DFT results

- (001)-oriented GaPdSc surface in Pnma, no. 62, 7.5 Å film: MACE-MPA-0 (machine-learned potential) surface energy 1.48 J/m²
- (100)-oriented Ni4PtCo2 surface in Imm2, no. 44, 5.1 Å film: r2SCAN meta-GGA surface energy 2.33 J/m²
- (100)-oriented FeMnBaP2 surface in I-4m2, no. 119, 3.8 Å film: r2SCAN meta-GGA surface energy 0.83 J/m²
- (001)-oriented BiF2Cl surface in Cmcm, no. 63, 7.2 Å film: HSE06 hybrid DFT surface energy 0.20 J/m²
- (010)-oriented Sn2SrBa2Sb4 surface in C2/m, no. 12, 10.7 Å film: r2SCAN meta-GGA surface energy 0.43 J/m²
- FePdP in P4/nmm, (100) surface, 5.4 Å film: DFT-LDA (remark: doubtful: it includes the strain energy of another functional's geometry) surface energy 2.26 J/m²
- (101)-oriented ZnBa2 surface in I4/mcm, no. 140, 5.5 Å film: optPBE-vdW (remark: doubtful: it includes the strain energy of another functional's geometry) surface energy 0.42 J/m²
- (11-20)-oriented AlNb4C2As surface in P-6m2, no. 187, 4.8 Å film: r²SCAN+D3(BJ) surface energy 2.74 J/m²